Calculated properties

[r2SCAN with a full core hole] amorphous 2:1:1 indium-gallium-zinc oxide, O atom (neighbours Zn at 1.95 Å (which has 4 O), Zn at 1.97 Å (4 O), In at 2.13 Å (6 O), In at 2.21 Å (6 O)), melt-quench model no. 5, without defects, 1 eV smearing, energy calibration from the experimental ZnO peak position (remark: such values missed their lab check; a learned potential made the glass): E_onset (O K-edge, σ = 0.25 Mb) = 532.23 eV, O K-edge absorption centroid position in the 528–548 eV window = 538.33 eV, energy position of peak 1 of 2 in the O K-edge X-ray absorption near-edge structure = 534.5 eV, energy position of oxygen K-edge XANES peak 2 of 2 = 538.2 eV